When orthorhombic Ba₆NaCd₂In₃ in Immm, orthorhombic (ε_biax = +2% in the (010) plane) is calculated with HISS+SOC, the calculated band gap is 0.00 eV.
We ran LDA on trigonal SnGeSi₄ in P3m1, trigonal and found that its formation energy is 0.09 eV per atom.
We ran GGA-PBEsol on Nb2WSi6 in C222 (on the lattice of V2WSi6) (remark: without LO-TO splitting) and found that its highest zone-center phonon is 477 cm⁻¹.
When Ta3WN4 in P-6m2 is calculated with HSE, the elastic Debye temperature is 591.7 K.
When orthorhombic InAl₄As₃Bi₂ in Imm2, orthorhombic is calculated with TASK, the electron effective mass is 0.10 electron masses.
We ran HSE on monoclinic YScGe₂O₇ in C2, monoclinic (ε_biax = -1.6% in the (001) plane) and found that its calculated band gap is 6.12 eV.
When BeZn2O3 in Cmc21 is calculated with GGA-PBEsol, the mean lattice thermal conductivity at 300 K is 19.42 W/(m K) and the mean lattice thermal conductivity at 300 K with a single isotope of each element is 20.61 W/(m K).
When stannite Ag₂ZnSnS₄ is calculated with optB86b-vdW, the calculated band gap is 0.16 eV.
We ran PBEsol0 on rhombohedral In₇P₆As in R3m, rhombohedral and found that its calculated smallest direct gap is 1.574 eV.
We ran r²SCAN on V3Zn in Cmmm and found that its lattice constant a is 3.100 Å, its lattice constant b is 3.992 Å, its lattice constant c is 8.615 Å, its density is 6.799 g/cm³ and its mean distance to the nearest neighbour is 2.527 Å.
When tetragonal scheelite BiVO4 in I41/a (+2% uniaxial strain along [001], other dimensions held) is calculated with MACE-MPA-0 (machine-learned potential), the energy relative to the unstrained cell is 2.640 meV/atom and the uniaxial stress, positive in tension is 3.043 GPa.
We ran vdW-DF-cx on tetragonal ordered Hf₀.₅Zr₁.₅Cu in P4mm, tetragonal and found that its density of states within about 0.2 eV of the Fermi level is 0.598 states/eV per atom.
When hexagonal BaHfAs₂ in P6₃/mmc, hexagonal is calculated with PET-OMat-S (machine-learned potential), the elastic constant C44 is 49.14 GPa, the Poisson's ratio (Hill average) is 0.259, the longitudinal speed of sound in a polycrystal is 3.947 km/s, the transverse speed of sound in a polycrystal is 2.250 km/s and the elastic Debye temperature is 248.7 K.
When orthorhombic Y₂Ir₂Ga in Immm, orthorhombic is calculated with GGA-PBEsol, the volume is 19.6 Å³ per atom.
We ran SevenNet-l3i5 (machine-learned potential) on orthorhombic ordered Cs₀.₂₅Rb₀.₇₅Sr₀.₅Ca₀.₅As in Fmm2, orthorhombic and found that its formation energy is -0.81 eV per atom.
We ran r²SCAN on tetragonal SrCoSi in P4/nmm, tetragonal and found that its lattice constant a is 3.890 Å, its lattice constant c is 9.091 Å, its density is 4.217 g/cm³ and its mean distance to the nearest neighbour is 2.556 Å.
We ran CAM-B3LYP on rhombohedral ordered Cd₀.₆Hg₀.₄S in R3m, rhombohedral (uniaxially strained by -2% along [0001]) and found that its volume is 25.6 Å³ per atom.
We ran GGA-PBEsol on tetragonal TbZnSn₂ in P4/nmm, tetragonal and found that its density is 8.582 g/cm³, its mean distance to the nearest neighbour is 2.943 Å, its lattice constant a is 4.330 Å, its lattice constant c is 9.532 Å and its mean distance from the Tb site to its 12 nearest neighbours is 3.183 Å.
We ran r²SCAN on orthorhombic ordered Ba₀.₂₅Sr₀.₇₅PtNi in Pmm2, orthorhombic and found that its density is 10.53 g/cm³, its mean distance to the nearest neighbour is 2.794 Å, its lattice constant a is 5.342 Å, its lattice constant b is 5.556 Å, its lattice constant c is 7.522 Å and its mean distance from Sr to its 16 nearest neighbours is 3.198 Å.
When tetragonal Sc₃Zr in P4/mmm, tetragonal is calculated with LDA, the density of states within about 0.2 eV of the Fermi level is 1.433 states/eV per atom and the mean Fermi velocity is 2.372 10⁵ m/s.
When orthorhombic Li₂AgAuTiS₄ in I222, orthorhombic is calculated with GGA-PBEsol (remark: doubtful: the cell and its end members may not have kept one structure), the energy of mixing from Li2Ag2TiS4 and Li2Au2TiS4 in the I-42m structure is -0.349 meV/atom.
When Cs3Bi2Br9 in P-3m1 (+3% biaxial strain in the (0001) plane) is calculated with HSE, the strain normal to the (0001) plane is -2.092 %.
We ran GGA-PBEsol on rhombohedral SrPdPt₃Ag in R3m, rhombohedral and found that its bulk modulus is 151 GPa.
We ran GGA-PBEsol on triclinic Sn₃Pb₅O₁₂ in P1, triclinic and found that its formation energy is -1.25 eV per atom.